Simulation summary

| Compound | System | Method | Remark | Result |
|---|---|---|---|---|
| oxidation of the Ge–H bond in the Ge cluster model GeH(GeH₃)₂-H by H₂O₂ in aqueous solution | extra explicit H2O: 6, etchant: 1 mol/L, mechanism: one-step oxidation | r²SCAN-D4/SMD//B3LYP-D4 | this method missed its lab check; B3LYP-D4 and ωB97M-V disagree, so the saddle may be misplaced; ωB97M-V's barriers for Ge and SiGe are far above those from measured etch rates | ΔG‡(25 °C, largest rise from reactants or any earlier minimum) 89.0 kJ mol⁻¹; log10 of the pseudo-first-order Eyring rate constant per bond in s⁻¹ at 25 °C and 1 mol/L etchant -2.8 |
| acid hydrolysis of the Si–O bond in the SiO₂ cluster model Si(OH)₃-OSiH₃ by aqueous H₃O⁺ | with 2 extra explicit water molecules and 1 M etchant, via an associative route | ωB97M-V/SMD//B3LYP-D4 | this method missed its lab check; probably too high, as the hydronium must stay beside the bond | ΔG‡(25 °C, largest rise from reactants or any earlier minimum) 79.6 kJ mol⁻¹; log10 of the pseudo-first-order Eyring rate constant per bond in s⁻¹ at 25 °C and 1 mol/L etchant -1.1; log10 k_Eyring (second order, per bond, k in L mol⁻¹ s⁻¹, dilute limit, 25 °C) -1.1 |
| the aqueous oxidation of the Si-Ge bond of SiH2(GeH3)-GeH3 (a cluster model of SiGe) by peracetic acid | 3 further explicit waters, etchant at 1 mol/L, an alternative to the lowest path found, multistep oxidation | LC-ωPBE-D3(BJ)/SMD//B3LYP-D4 | this method missed its lab check; ωB97M-V's barriers for Ge and SiGe are far above those from measured etch rates | ΔG‡(25 °C, largest rise from reactants or any earlier minimum) 140.2 kJ mol⁻¹ |
| the aqueous cleavage of the Si-O bond of Si(OH)F2-OSiH3 (a cluster model of SiO2) by HF2⁻ | 1 further explicit water, etchant at 1 mol/L, associative path | LC-ωPBE-D3(BJ)/SMD//B3LYP-D4 | this method missed its lab check; with so few waters the separated reactants lie too high, so the etchant seems too reactive | ΔG‡(25 °C, largest rise from reactants or any earlier minimum) 41.8 kJ mol⁻¹; log10 of the pseudo-first-order Eyring rate constant per bond in s⁻¹ at 25 °C and 1 mol/L etchant 5.5 |
| the aqueous cleavage of the Hf-O bond of Hf(OH)3-OTi(OH)3 (a cluster model of doped or mixed HfO2) by HF with H3O⁺ | 3 further explicit waters, etchant at 1 mol/L, its parts already together, a path on which the metal first binds the new group | ωB97M-V/SMD//B3LYP-D4 | this method missed its lab check; rough, as its top isn't a saddle; the metal has fewer neighbors than in many solids, so may react far more easily than its film; the metal may hold too few waters; ωB97M-V's barriers on metals are below measured ones; forms with a further bridge, which can be much lower, were left out | ΔG‡(25 °C, largest rise from reactants or any earlier minimum) 74.3 kJ mol⁻¹; log10 of the Eyring rate constant per bond (s⁻¹) at 25 °C and 1 M preassociated etchant -0.2 |
| reaction of NbO(OH)₂–ONbO(OH)₂ (model compound for Nb₂O₅) with HF and the H₃O⁺ ion that cleaves the Nb–O linkage in water | 3 extra explicit H2O, [etchant] = 1 M (pre-associated), not the lowest path found, metal first coordinates the incoming group | ωB97M-V/C-PCM//B3LYP-D4 | this method missed its lab check; the metal has fewer neighbors than in many solids, so may react far more easily than its film; the metal may hold too few waters; ωB97M-V's barriers on metals are below measured ones; forms with a further bridge, which can be much lower, were left out | ΔG‡(25 °C, largest rise from reactants or any earlier minimum) 72.9 kJ mol⁻¹ |
| nucleophilic cleavage of the Si–Cl bond in Si(SiH₃)₃–Cl (a cluster model for Si following a halogen etch) by the F⁻ anion in aqueous media | with 6 extra explicit water molecules and 1 M etchant, via an associative route | LC-ωPBE-D3(BJ)/SMD//B3LYP-D4 | this method missed its lab check; rough, as its top isn't a saddle | ΔG‡(25 °C, largest rise from reactants or any earlier minimum) 51.1 kJ mol⁻¹; log10 of the pseudo-first-order Eyring rate constant per bond in s⁻¹ at 25 °C and 1 mol/L etchant 3.8 |
| the aqueous cleavage of the Si-Si bond of SiH2(SiH3)-SiH3 (a cluster model of silicon) by two HF | 3 further explicit waters, etchant at 1 mol/L, its parts already together, direct path with no adduct | LC-ωPBE-D3(BJ)/SMD//B3LYP-D4 | this method missed its lab check | ΔG‡(25 °C, largest rise from reactants or any earlier minimum) 135.2 kJ mol⁻¹; log10 of the Eyring rate constant per bond (s⁻¹) at 25 °C and 1 M preassociated etchant -10.9 |
| aqueous oxidation of the Ge-H bond of GeH(GeH3)2-H (a cluster model of germanium) by H2O2 with HCl | 3 more explicit waters, c(etchant) = 1 mol/L, etchant preassembled, oxidation in one step | ωB97M-V/SMD//B3LYP-D4 | this method missed its lab check; B3LYP-D4 and ωB97M-V disagree, so the saddle may be misplaced; ωB97M-V's barriers for Ge and SiGe are far above those from measured etch rates | ΔG‡(25 °C, largest rise from reactants or any earlier minimum) 126.4 kJ mol⁻¹; log10 of the Eyring rate constant per bond (s⁻¹) at 25 °C and 1 M preassociated etchant -9.3 |
| oxidation of the Si–Ge bond in the SiGe cluster model SiH₂(OH)-Ge(GeH₃)₃ by HO₂⁻ in water | 3 more waters included explicitly, 1 mol dm⁻³ etchant, oxidation proceeds stepwise | PBE0-D3(BJ)/SMD//B3LYP-D4 | this method missed its lab check; ωB97M-V's barriers for Ge and SiGe are far above those from measured etch rates | ΔG‡(25 °C, largest rise from reactants or any earlier minimum) 34.9 kJ mol⁻¹; log10 of the pseudo-first-order Eyring rate constant per bond in s⁻¹ at 25 °C and 1 mol/L etchant 6.7 |
| acid attack by aqueous H₃O⁺ on the silicon nitride model cluster Si(NH₂)₃-NHSiH₃ with hydrolysis of its Si–N bond | with 3 extra explicit solvent waters and 1 molar etchant, a second alternative (associative) to the lowest-lying pathway found | r²SCAN-D4/SMD//B3LYP-D4 | this method missed its lab check; ωB97M-V's Si-N barriers are far below those from measured etch rates | ΔG‡(25 °C, largest rise from reactants or any earlier minimum) 63.4 kJ mol⁻¹ |
| splitting of the Ge-Ge bond by aqueous F⁻ in the Ge(GeH₃)(OH)₂-GeH₃ cluster representing germanium | 3 more waters included explicitly, 1 mol dm⁻³ etchant, proceeds directly with no adduct | r²SCAN-D4/SMD//B3LYP-D4 | this method missed its lab check; ωB97M-V's barriers for Ge and SiGe are far above those from measured etch rates | ΔG‡(25 °C, largest rise from reactants or any earlier minimum) 101.5 kJ mol⁻¹; log10 of the pseudo-first-order Eyring rate constant per bond in s⁻¹ at 25 °C and 1 mol/L etchant -5.0 |
| attack of aqueous HF on GeH(SiH₃)F–H (molecular model of SiGe) with Ge–H bond rupture | adduct-free direct alternative to the lowest reaction path identified, at 1 M etchant with 3 more explicit waters | ωB97M-V/C-PCM//B3LYP-D4 | this method missed its lab check; ωB97M-V's barriers for Ge and SiGe are far above those from measured etch rates | ΔG‡(25 °C, largest rise from reactants or any earlier minimum) 131.1 kJ mol⁻¹ |
| aqueous-phase scission of the silicon–oxygen bond in Si(OSiH₃)F₂-OSiH₃ (a molecular model for SiO₂) by H₃PO₄ | with 3 extra explicit water molecules and 1 M etchant, via an associative route | ωB97M-V/C-PCM//B3LYP-D4 | this method missed its lab check | ΔG‡(25 °C, largest rise from reactants or any earlier minimum) 61.4 kJ mol⁻¹; log10 of the pseudo-first-order Eyring rate constant per bond in s⁻¹ at 25 °C and 1 mol/L etchant 2.0 |
| Si–H bond scission by OH⁻(aq) in the SiGe model cluster Si(GeH₃)₂(OH)–H | with 3 extra explicit water molecules and 1 M etchant, via an associative route | ωB97M-V/C-PCM//B3LYP-D4 | this method missed its lab check | ΔG‡(25 °C, largest rise from reactants or any earlier minimum) 52.5 kJ mol⁻¹; log10 of the pseudo-first-order Eyring rate constant per bond in s⁻¹ at 25 °C and 1 mol/L etchant 3.6 |
| aqueous cleavage of the Si-O bond of Si(OH)2-O in the ring Si(OH)2O(SiH2O) (a cluster model of strained SiO2) by water | neat H₂O, associative path, 3 added explicit H₂O | DLPNO-CCSD(T)/CBS//B3LYP-D4 plus ωB97M-V/SMD solvation | this method missed its lab check | ΔG‡(25 °C, largest rise from reactants or any earlier minimum) 39.9 kJ mol⁻¹; log10 of the pseudo-first-order Eyring rate constant per bond in s⁻¹ at 25 °C in pure water 5.8 |
| cleavage of the Ti–O bond of the titanium silicate cluster model Ti(OH)₃-OSi(OH)₃ by OH⁻ in water | hydrolytic pathway, 1 M etchant, 3 added explicit waters | ωB97M-V/SMD//B3LYP-D4 | this method missed its lab check; the vibrations don't confirm a saddle; the metal has fewer neighbors than in many solids, so may react far more easily than its film; the metal may hold too few waters; ωB97M-V's barriers on metals are below measured ones; forms with a further bridge, which can be much lower, were left out | ΔG‡(25 °C, largest rise from reactants or any earlier minimum) 41.0 kJ mol⁻¹; log10 of the pseudo-first-order Eyring rate constant per bond in s⁻¹ at 25 °C and 1 mol/L etchant 5.6 |
| the aqueous cleavage of the Si-O bond of Si(OH)3-OAl(OH)2(H2O) (a cluster model of a silicate of Al) by HF | 3 further explicit waters, etchant at 1 mol/L, associative path | r²SCAN-D4/SMD//B3LYP-D4 | this method missed its lab check; the metal has fewer neighbors than in many solids, so may react far more easily than its film; the metal may hold too few waters; forms with a further bridge, which can be much lower, were left out | ΔG‡(25 °C, largest rise from reactants or any earlier minimum) 53.1 kJ mol⁻¹; log10 of the pseudo-first-order Eyring rate constant per bond in s⁻¹ at 25 °C and 1 mol/L etchant 3.5 |
| cleavage of the Si–Sn bond by aqueous OH⁻ in the SiF₃-SnH₃ cluster model of SiGeSn | with 3 extra explicit water molecules and 1 M etchant, via an associative route | LC-ωPBE-D3(BJ)/SMD//B3LYP-D4 | this method missed its lab check; rough, as its top isn't a saddle | ΔG‡(25 °C, largest rise from reactants or any earlier minimum) 38.1 kJ mol⁻¹; log10 of the pseudo-first-order Eyring rate constant per bond in s⁻¹ at 25 °C and 1 mol/L etchant 6.1 |
| aqueous Si(OH)₃-CH₂SiH₃ + OH⁻ reaction (Si-C bond broken, SiC or SiCO cluster model) | 1 further explicit water, etchant at 1 mol/L, associative path | DLPNO-CCSD(T)/CBS//B3LYP-D4 plus ωB97M-V/SMD solvation | this method missed its lab check; with so few waters the separated reactants lie too high, so the etchant seems too reactive | ΔG‡(25 °C, largest rise from reactants or any earlier minimum) 89.2 kJ mol⁻¹; log10 of the pseudo-first-order Eyring rate constant per bond in s⁻¹ at 25 °C and 1 mol/L etchant -2.8 |
| reaction of Si(OH)₂F–OSi(OH)₃ (model compound for SiO₂) with HF and the H₃O⁺ ion that cleaves the Si–O linkage in water | microsolvated by 3 additional H2O, c(preassociated etchant) = 1 mol/L, associative path | r²SCAN-D4/SMD//B3LYP-D4 | this method missed its lab check | ΔG‡(25 °C, largest rise from reactants or any earlier minimum) 35.7 kJ mol⁻¹; log10 of the Eyring rate constant per bond (s⁻¹) at 25 °C and 1 M preassociated etchant 6.5 |
| the aqueous cleavage of the Si-O bond of Si(OH)3-OH by HF with acetic acid | 3 further explicit waters, etchant at 1 mol/L, its parts already together, associative path | r²SCAN-D4/SMD//B3LYP-D4 | this method missed its lab check | ΔG‡(25 °C, largest rise from reactants or any earlier minimum) 39.1 kJ mol⁻¹; log10 of the Eyring rate constant per bond (s⁻¹) at 25 °C and 1 M preassociated etchant 5.9 |
| aqueous-phase reaction of H₃PO₄ with SiH(SiH₃)₂-SiH₃ (Si cluster model) that breaks the Si-Si bond | 3 more waters included explicitly, 1 mol dm⁻³ etchant, proceeds directly with no adduct | ωB97M-V/C-PCM//B3LYP-D4 | this method missed its lab check | ΔG‡(25 °C, largest rise from reactants or any earlier minimum) 151.4 kJ mol⁻¹; log10 of the pseudo-first-order Eyring rate constant per bond in s⁻¹ at 25 °C and 1 mol/L etchant -13.7 |
| aqueous-phase B–O bond scission by H2O, assisted by H₃PO₄, in the B(OH)F–OSi(OH)₃ cluster model of borosilicate glass | 1 M etchant, 3 more waters treated explicitly, associative channel, distinct from the lowest-lying path found | LC-ωPBE-D3(BJ)/SMD//B3LYP-D4 | this method missed its lab check | ΔG‡(25 °C, largest rise from reactants or any earlier minimum) 62.4 kJ mol⁻¹ |
| the aqueous cleavage of the P-O bond of PO(OH)2-OPO(OH)2 (a cluster model of phosphosilicate glass) by F⁻ | 3 further explicit waters, etchant at 1 mol/L, an alternative to the lowest path found, dissociative path | r²SCAN-D4/SMD//B3LYP-D4 | this method missed its lab check; rough, as a constrained structure stands in for a saddle | ΔG‡(25 °C, largest rise from reactants or any earlier minimum) 108.7 kJ mol⁻¹ |
| Ge-H oxidation in GeH(SiH₃)F-H (SiGe model cluster) by CH3COOOH(aq) | extra explicit H2O: 3, etchant: 1 M, path: alternative to the lowest found, mechanism: one-step oxidation | LC-ωPBE-D3(BJ)/SMD//B3LYP-D4 | this method missed its lab check; ωB97M-V's barriers for Ge and SiGe are far above those from measured etch rates | ΔG‡(25 °C, largest rise from reactants or any earlier minimum) 153.8 kJ mol⁻¹ |
| aqueous-phase Si–Cl scission of SiCl₂(OH)-Cl by HF | with 3 extra explicit water molecules and 1 M etchant, via an associative route | r²SCAN-D4/SMD//B3LYP-D4 | this method missed its lab check | ΔG‡(25 °C, largest rise from reactants or any earlier minimum) 41.7 kJ mol⁻¹; log10 of the pseudo-first-order Eyring rate constant per bond in s⁻¹ at 25 °C and 1 mol/L etchant 5.5 |
| the aqueous cleavage of the Si-Ge bond of Si(SiH3)2(OH)-GeH3 (a cluster model of SiGe) by OH⁻ | 3 further explicit waters, etchant at 1 mol/L, direct path with no adduct | ωB97M-V/SMD//B3LYP-D4 | this method missed its lab check; ωB97M-V's barriers for Ge and SiGe are far above those from measured etch rates | ΔG‡(25 °C, largest rise from reactants or any earlier minimum) 56.5 kJ mol⁻¹; log10 of the pseudo-first-order Eyring rate constant per bond in s⁻¹ at 25 °C and 1 mol/L etchant 2.9; log10 k_Eyring (second order, per bond, k in L mol⁻¹ s⁻¹, dilute limit, 25 °C) 5.9 |
| the aqueous cleavage of the Si-Si bond of Si(SiH3)(CH3)(OH)-SiH3 (a cluster model of silicon with carbon) by F⁻ | 3 further explicit waters, etchant at 1 mol/L, associative path | LC-ωPBE-D3(BJ)/SMD//B3LYP-D4 | this method missed its lab check | ΔG‡(25 °C, largest rise from reactants or any earlier minimum) 83.8 kJ mol⁻¹; log10 of the pseudo-first-order Eyring rate constant per bond in s⁻¹ at 25 °C and 1 mol/L etchant -1.9 |
| aqueous cleavage of the Si-O bond of Si(OH)2-O in the ring Si(OH)2O(Si(OH)2O)3 (a cluster model of SiO2) by HF with H3O⁺ | associative mechanism, not the lowest pathway located, 3 additional explicit waters, preformed etchant complex at 1 mol/L | r²SCAN-D4/SMD//B3LYP-D4 | this method missed its lab check | ΔG‡(25 °C, largest rise from reactants or any earlier minimum) 40.6 kJ mol⁻¹ |
| Si-Cl cleavage by H2O(l) in SiCl₂(OH)-Cl | neat H₂O, associative path, 3 added explicit H₂O | PBE0-D3(BJ)/SMD//B3LYP-D4 | this method missed its lab check | ΔG‡(25 °C, largest rise from reactants or any earlier minimum) 39.1 kJ mol⁻¹; log10 of the pseudo-first-order Eyring rate constant per bond in s⁻¹ at 25 °C in pure water 5.9 |
| Si–Ge hydrolysis (cluster: Si(GeH₃)(OH)₂-GeH₃, model for: SiGe, reagent and solvent: water) | neat H₂O, associative path, 3 added explicit H₂O | r²SCAN-D4/SMD//B3LYP-D4 | this method missed its lab check; ωB97M-V's barriers for Ge and SiGe are far above those from measured etch rates | ΔG‡(25 °C, largest rise from reactants or any earlier minimum) 65.4 kJ mol⁻¹; log10 of the pseudo-first-order Eyring rate constant per bond in s⁻¹ at 25 °C in pure water 1.3 |